Calculated properties

At the RPBE//rev-vdW-DF2 level, the reaction Si3H8* → SiH3SiH2SiH2* + H* on Si-terminated IrSi(011) (axes b < a < c) precovered with 7.6 Si per nm² (1.57 nm² cell) (remark: it binds differently on the clean surface; the clean surface's value is doubtful) shows a transition-state destabilization relative to the clean surface, both energies referenced to the gas (positive = less stable) of 0.38 eV.

According to r2SCAN+rVV10//rev-vdW-DF2, the step HCHO* → CH2* + O* on COD-precovered Ru(0001) (1.3 COD/nm²) (1.59 nm² cell, cod: 1,5-cyclooctadiene) (remark: the same calculation in rev-vdW-DF2 missed its lab check on clean surfaces' barriers; the clean surface's cell may differ in width) has a transition-state destabilization relative to the clean surface, both energies referenced to the gas (positive = less stable) of 0.02 eV.

According to r2SCAN+rVV10//rev-vdW-DF2, Rh(CH2CHCH2)3* → Rh(CH2CHCH2)2* + CH2CHCH2* on CO-precovered Rh(211) (7.3 CO/nm²) (surface cell area 1.78 nm²) (remark: the same calculation in rev-vdW-DF2 missed its lab check on clean surfaces' barriers; the slab's lower magnetic state isn't used; it binds differently on the clean surface; the clean surface's value is doubtful) has a transition-state destabilization relative to the clean surface, both energies referenced to the gas (positive = less stable) of 1.52 eV.

According to optB88-vdW//rev-vdW-DF2, the reaction SiH3N(CH3)2* → N(CH3)2* + SiH3* on Si-terminated C54-TiSi2(111) precovered with 5.9 I per nm² (surface cell area 1.36 nm²) (remark: the same calculation in rev-vdW-DF2 missed its lab check on clean surfaces' barriers; the layer has a lower arrangement that the search missed; the surface itself rearranges; it binds differently on the clean surface; the clean surface's value is doubtful) has a transition-state destabilization relative to the clean surface, both energies referenced to the gas (positive = less stable) of 0.82 eV.

According to r2SCAN+rVV10//rev-vdW-DF2, the reaction SiH3N(CH3)2* → SiH2N(CH3)2* + H* on Si-terminated TaSi2(10-12) precovered with 7.9 Br per nm² (1.53 nm² cell) (remark: the same calculation in rev-vdW-DF2 missed its lab check on clean surfaces' barriers; the layer has a lower arrangement that the search missed; the surface itself rearranges; the layer rearranges into a higher form than its reference, and a lower one may exist; may include a further rebuilding of the surface; it binds differently on the clean surface) has a transition-state destabilization relative to the clean surface, both energies referenced to the gas (positive = less stable) of 2.66 eV.

According to r2SCAN+rVV10//rev-vdW-DF2, CH3C(CH2)N(ads) → CH3CN(ads) + CH2(ads) on CoSi2(111) (Si termination, N precoverage 5.4 nm⁻²) (surface cell area 1.12 nm²) (remark: the same calculation in rev-vdW-DF2 missed its lab check on clean surfaces' barriers; the layer has a lower arrangement that the search missed; the barrier may be too high, as the path starts above the reactants' lowest state; the surface itself rearranges; may include a further rebuilding of the surface; the layer is metastable) has a transition-state destabilization relative to the clean surface, both energies referenced to the gas (positive = less stable) of 0.27 eV.

At the optB88-vdW//rev-vdW-DF2 level, NbF5* → NbF4* + F* on I-precovered, Si-terminated NbSi2(10-12) (5.2 I/nm²) (surface cell area 1.53 nm²) (remark: the same calculation in rev-vdW-DF2 missed its lab check on clean surfaces' barriers; the saddle is mainly another motion than the bond's breaking; it binds differently on the clean surface) shows a transition-state destabilization relative to the clean surface, both energies referenced to the gas (positive = less stable) of 0.46 eV.

According to RPBE//rev-vdW-DF2, the reaction Ir(EtCp)(CO)2* → Ir(EtCp)(CO)* + CO* on Ir(111) precovered with 7.4 O per nm² (surface cell area 1.61 nm²) (remark: the saddle has no imaginary mode on a rigid slab; it binds differently on the clean surface) has a transition-state destabilization relative to the clean surface, both energies referenced to the gas (positive = less stable) of 2.37 eV.

According to r2SCAN+rVV10//rev-vdW-DF2, the elementary step HCOOH* → HCO* + OH* over Mo(110) at a (Cp) precoverage of 2.3 per nm² (surface cell area 1.75 nm²) (remark: the same calculation in rev-vdW-DF2 missed its lab check on clean surfaces' barriers; the clean surface's cell may differ in width) has a transition-state destabilization relative to the clean surface, both energies referenced to the gas (positive = less stable) of -0.05 eV.

According to rev-vdW-DF2, the reaction H2* → 2 H* on Si-terminated PtSi(011) (axes b < a < c) precovered with 11.4 F per nm² (surface cell area 1.58 nm²) (remark: this method missed its lab check on clean surfaces' barriers; the layer has a lower arrangement that the search missed; the surface itself rearranges; counts from the reactant's rearranged layer; the search may have missed a lower arrangement of the layer; may include a further rebuilding of the surface; the layer is metastable; the clean surface was searched harder than the layer) has a transition-state destabilization relative to the clean surface, both energies referenced to the gas (positive = less stable) of 0.96 eV.

At the RPBE//rev-vdW-DF2 level, loss of CH3 from adsorbed AlH(CH3)2, giving AlH(CH3)* and CH3*, on Al-terminated RuAl(100) already carrying 11.2 CO per nm² (surface cell area 1.07 nm²) (remark: the layer rearranges into a higher form than its reference, and a lower one may exist; the barrier may be too low, as DFT didn't follow the whole path; it binds differently on the clean surface) shows a transition-state destabilization relative to the clean surface, both energies referenced to the gas (positive = less stable) of 3.96 eV.

According to r2SCAN+rVV10//rev-vdW-DF2, the reaction SiHCl3* → SiHCl2* + Cl* on Si-terminated tetragonal WSi2(112) precovered with 12.9 O per nm² (1.24 nm² cell) (remark: the same calculation in rev-vdW-DF2 missed its lab check on clean surfaces' barriers; the surface itself rearranges; may include a further rebuilding of the surface; the barrier may be too low, as DFT didn't follow the whole path; it binds differently on the clean surface) has a transition-state destabilization relative to the clean surface, both energies referenced to the gas (positive = less stable) of 0.69 eV.

According to r2SCAN+rVV10//rev-vdW-DF2, the reaction SiH3Cl* → SiH2Cl* + H* on Co/Si-terminated CoSi(100) precovered with 1.9 (Cp) per nm² (surface cell area 1.56 nm²) (remark: the same calculation in rev-vdW-DF2 missed its lab check on clean surfaces' barriers; the slab's lower magnetic state isn't used; the clean surface's value is doubtful; the clean surface's cell may differ in width) has a transition-state destabilization relative to the clean surface, both energies referenced to the gas (positive = less stable) of 0.03 eV.

According to RPBE//rev-vdW-DF2, Si3H8(ads) → SiH3SiH2(ads) + SiH3(ads) on NiSi2(111) (Si termination, Ni precoverage 15.6 nm⁻²) (surface cell area 1.15 nm²) (remark: the barrier may be far too high, as the path may not begin at the reactant's lowest pose; the saddle is mainly another motion than the bond's breaking; it binds differently on the clean surface) has a transition-state destabilization relative to the clean surface, both energies referenced to the gas (positive = less stable) of -2.42 eV.

At the RPBE//rev-vdW-DF2 level, the elementary step SiH2Cl2* → SiH2Cl* + Cl* on NiSi(111) (Ni/Si termination, CH2CHCH2 precoverage 1.7 nm⁻²) (surface cell area 1.16 nm²) (remark: the saddle is mainly another motion than the bond's breaking; the clean surface's value is doubtful) shows a transition-state destabilization relative to the clean surface, both energies referenced to the gas (positive = less stable) of -0.13 eV.

At the rev-vdW-DF2 level, the reaction H2* + F* → HF* + H* on Ru/Si-terminated CsCl-type RuSi(110) precovered with 15.4 F per nm² (surface cell area 0.97 nm²) (remark: this method missed its lab check on clean surfaces' barriers; the layer has a lower arrangement that the search missed; the surface itself rearranges; the layer rearranges into a lower form than its reference; the search may have missed a lower arrangement of the layer; may include a further rebuilding of the surface; the layer is metastable) shows a transition-state destabilization relative to the clean surface, both energies referenced to the gas (positive = less stable) of 0.90 eV.